Calculated properties

| Compound | Case | Theory | Remark | Axial hyperfine parameter b of ⁹¹Zr (defined by A∥ = a + 2b) [MHz] |
|---|---|---|---|---|
| monoclinic ZrO2 | Cl-La pair (Cl_O–La_Zr), charge +1, spin 1/2, on the O site with 3 Zr at a mean 2.09 Å, about C1 symmetry, nucleus: Zr with 6 O at 2.03 to 2.32 Å and 1 Cl at 2.49 Å, 2.32 Å from the atom with the most spin | hybrid DFT (HSE06) | this charge is never the stable one; the isotropic part lacks core polarization | -0.34 |